First-principles data

trigonal NbSTe<sub>3</sub>W (P3m1, No. 156) | DFT-LDA | calculated band gap 0.0 eV
2H-AlCuO<sub>2</sub> | r2SCAN meta-GGA | density 5.138 g/cm³ | mean distance to the nearest neighbour 1.875 Å | lattice constant a 2.843 Å | lattice constant c 11.32 Å | shortest distance from Cu to another atom 1.866 Å [experiment: a = 2.863, c = 11.314 Å (delafossite, 2H); AlCuO2 (delafossite, R-3m): density 5.06 g/cm³]
rock-salt MgSe (Fm-3m, No. 225) | r2SCAN meta-GGA (remark: without LO-TO splitting) | highest zone-center phonon 183 cm-1
In5As3Sb2 (I-4m2), -2.4% biaxial strain in the (001) plane | MACE-MPA-0 (machine-learned potential) | energy relative to the unstrained cell 5.818 meV/atom | mean in-plane stress, positive in tension -1.213 GPa
orthorhombic BiO<sub>6</sub>Sr<sub>2</sub>Ta (Pmm2, No. 25) | r2SCANh | calculated band gap 2.7 eV
tetragonal Al<sub>2</sub>NbRu<sub>4</sub>Ti (P4/mmm, No. 123), under biaxial strain of +2% in the (001) plane, other dimensions fixed | DFT (PBEsol) | density of states within about 0.2 eV of the Fermi level 0.651 states/eV per atom | energy relative to the unstrained cell 17.56 meV/atom | mean in-plane stress, positive in tension 10.02 GPa
rhombohedral AgAl (R-3m, No. 166) | PET-OMAD-S (machine-learned potential) | shear modulus (Hill average) 45.72 GPa | Young's modulus (Hill average) 120.5 GPa | energy relative to the P4/mmm structure -65.05 meV/atom | Poisson's ratio (Hill average) 0.318 | longitudinal speed of sound in a polycrystal 4.969 km/s | transverse speed of sound in a polycrystal 2.565 km/s
YGaP2 (P3m1) | DFT (PBEsol) (remark: doubtful) | mean electronic relative permittivity 10.75